First-principles data

The reaction AlEt3 → C6H14Al* + H* (by C-H scission; AlEt3 = triethylaluminium) at a full inhibitor layer of aniline (bound by aniline → C6H6N* + ½ H2; 2.7 per nm²) on clean W(110) (slab cell with a surface area of 1.48 nm²) was studied in r2SCAN+rVV10 (remark: not checked against measurements; an unconfirmed saddle; the inhibitors move aside, over an unknown barrier), where its ETS relative to the separated reactants equals 0.22 eV, its Ea from the adsorbed state equals 1.64 eV and its shift of the transition-state energy by the inhibitor, inhibited less uninhibited surface, each at its best site equals 2.60 eV. The reaction [C5H7O2]* + Ru(cymene)(chd) → [C5H7O2]Ru(cymene)* + chd (Ru(cymene)(chd) = (1,3-cyclohexadiene)(p-cymene)ruthenium) at a full inhibitor layer of acetylacetone (enol) (bound by Hacac → C5H7O2* + ½ H2; 3.4 per nm²), less one molecule per cell, on clean TiN(100) (slab cell with a surface area of 1.78 nm²) was studied in optB88-vdW//r2SCAN+rVV10 (remark: not checked against measurements; a higher saddle may lie on the way; from a constrained structure, not a true saddle), where its ETS relative to the separated reactants equals 1.96 eV.